DFT results

rock salt AlN with Ca on 16.7% of the cation sites and Ta on 8.33% of the cation sites, stress-free, one quasi-random Al36Ca8Ta4N48 cell
functional: r2SCAN+rVV10
effective coordination number of N: 5.1
average bond distance of N to its bonded neighbors: 2.059 Å

Ca/Hf co-doped rocksalt AlN with 8.33% Ca and 8.33% Hf on the cation sites, unstressed, disorder represented by a single Al40Ca4Hf4N48 quasirandom cell
functional: r2SCAN+rVV10
effective coordination number of N: 5.6
average bond distance of N to its bonded neighbors: 2.066 Å

B3-type AlN with cation-site occupancies of 16.7% Ca and 16.7% Si, unstressed, disorder represented by a single Al32Ca8Si8N48 quasirandom cell
functional: r2SCAN+rVV10
effective coordination number of N: 3.4
average bond distance of N to its bonded neighbors: 1.875 Å

wz-GaN:Zn,Zr with 16.7% Zn and 16.7% Zr as percentages of all cation sites, unstressed, disorder represented by a single Ga32Zn8Zr8N48 quasirandom cell
functional: r2SCAN+rVV10
effective coordination number of N: 3.9
average bond distance of N to its bonded neighbors: 1.982 Å

wz-AlN:Mg,Ti with 16.7% Mg and 16.7% Ti as percentages of all cation sites, (0001) film, in-plane biaxial strain 0%, a single quasi-random Al32Mg8Ti8N48 configuration
functional: r2SCAN+rVV10
effective coordination number of N: 3.8
average bond distance of N to its bonded neighbors: 1.915 Å

wurtzite Al0.75Sc0.25N with La on 8.33% of the cation sites, (0001) film at -2% biaxial strain, one quasi-random Al32Sc12La4N48 cell
functional: r2SCAN+rVV10
effective coordination number of N: 3.6
average bond distance of N to its bonded neighbors: 1.935 Å

wz-AlN:Ga,La with 16.7% Ga and 16.7% La as percentages of all cation sites, unstressed, disorder represented by a single Al32Ga8La8N48 quasirandom cell
functional: r2SCAN+rVV10
effective coordination number of N: 3.5
average bond distance of N to its bonded neighbors: 1.932 Å

wz-GaN:Ca,Zr with 16.7% Ca and 16.7% Zr as percentages of all cation sites, unstressed, disorder represented by a single Ga32Ca8Zr8N48 quasirandom cell
functional: r2SCAN+rVV10
effective coordination number of N: 3.6
average bond distance of N to its bonded neighbors: 1.998 Å

Mg/Nb co-doped rocksalt GaN with 25% Mg and 12.5% Nb on the cation sites, unstressed, disorder represented by a single Ga30Mg12Nb6N48 quasirandom cell
functional: r2SCAN+rVV10
effective coordination number of N: 5.7
average bond distance of N to its bonded neighbors: 2.126 Å

B3-type AlN with cation-site occupancies of 12.5% Zn and 12.5% Ti, unstressed, disorder represented by a single Al36Zn6Ti6N48 quasirandom cell
functional: r2SCAN+rVV10
effective coordination number of N: 3.9
average bond distance of N to its bonded neighbors: 1.906 Å

planar-constrained hexagonal h-AlN with 16.7% of the cations replaced by Mg and 8.33% by Ta, wz (0001) in-plane lattice, ε_∥ = +2%, 1 SQS, Al36Mg8Ta4N48
functional: r2SCAN+rVV10
effective coordination number of N: 4.1
average bond distance of N to its bonded neighbors: 1.913 Å

lanthanum-doped wurtzite Al0.75Sc0.25N (8.33% of cation sites), unstressed, disorder represented by a single Al32Sc12La4N48 quasirandom cell
functional: r2SCAN+rVV10
effective coordination number of N: 3.6
average bond distance of N to its bonded neighbors: 1.951 Å

wurtzite AlN with Li on 4.17% of the cation sites and Hf on 8.33% of the cation sites, stress-free, one quasi-random Al42Hf4Li2N48 cell
functional: r2SCAN+rVV10
effective coordination number of N: 3.9
average bond distance of N to its bonded neighbors: 1.906 Å

wurtzite Al0.75Sc0.25N with Ca on 18.8% of the cation sites and compensating vacancies on 6.25% of the N sites, stress-free, one quasi-random Al27Sc12Ca9N45 cell
functional: r2SCAN+rVV10
effective coordination number of N: 3.6
average bond distance of N to its bonded neighbors: 1.977 Å

wurtzite Al0.75Sc0.25N with Mg on 12.5% of the cation sites and compensating vacancies on 4.17% of the N sites, stress-free, one quasi-random Al30Sc12Mg6N46 cell
functional: r2SCAN+rVV10
effective coordination number of N: 3.8
average bond distance of N to its bonded neighbors: 1.938 Å

rock salt GaN with Ca on 25% of the cation sites and Ti on 25% of the cation sites, stress-free, one quasi-random Ga24Ca12Ti12N48 cell
functional: r2SCAN+rVV10
effective coordination number of N: 4.1
average bond distance of N to its bonded neighbors: 2.071 Å

wz-GaN:Zn,Hf with 16.7% Zn and 16.7% Hf as percentages of all cation sites, (0001) film, in-plane biaxial strain 0%, a single quasi-random Ga32Zn8Hf8N48 configuration
functional: r2SCAN+rVV10
effective coordination number of N: 3.9
average bond distance of N to its bonded neighbors: 1.979 Å

nonpolar orthorhombic Pbcn HfO2 co-doped with 6.25% Nb on the cation sublattice and 3.12% N on the anion sublattice, unstressed, disorder represented by a single Hf30Nb2O62N2 quasirandom cell
functional: r2SCAN+rVV10
effective coordination number of N: 2.3
average bond distance of N to its bonded neighbors: 1.965 Å

rock-salt Al0.67Sc0.33N with 6.25% of the cations replaced by Zn and 2.08% of the N atoms removed for charge neutrality, unstressed, disorder represented by a single Al29Sc16Zn3N47 quasirandom cell
functional: r2SCAN+rVV10
effective coordination number of N: 5.7
average bond distance of N to its bonded neighbors: 2.096 Å

wz-AlN:Ca,Ti with 25% Ca and 25% Ti as percentages of all cation sites, unstressed, disorder represented by a single Al24Ca12Ti12N48 quasirandom cell
functional: r2SCAN+rVV10
effective coordination number of N: 3.2
average bond distance of N to its bonded neighbors: 1.927 Å

wurtzite GaN with Zn on 4.17% of the cation sites and Si on 4.17% of the cation sites, stress-free, one quasi-random Ga44Zn2Si2N48 cell
functional: r2SCAN+rVV10
effective coordination number of N: 3.9
average bond distance of N to its bonded neighbors: 1.933 Å

planar-constrained hexagonal h-GaN with 8.33% of the cations replaced by Mg and 8.33% by Si, unstressed, disorder represented by a single Ga40Mg4Si4N48 quasirandom cell
functional: r2SCAN+rVV10
effective coordination number of N: 3.7
average bond distance of N to its bonded neighbors: 1.938 Å

wz-AlN:Ca,Ti with 16.7% Ca and 16.7% Ti as percentages of all cation sites, (0001) film, in-plane biaxial strain -1%, a single quasi-random Al32Ca8Ti8N48 configuration
functional: r2SCAN+rVV10
effective coordination number of N: 3.5
average bond distance of N to its bonded neighbors: 1.910 Å

Mg/Zr co-doped rocksalt AlN with 16.7% Mg and 16.7% Zr on the cation sites, unstressed, disorder represented by a single Al32Mg8Zr8N48 quasirandom cell
functional: r2SCAN+rVV10
effective coordination number of N: 5.7
average bond distance of N to its bonded neighbors: 2.089 Å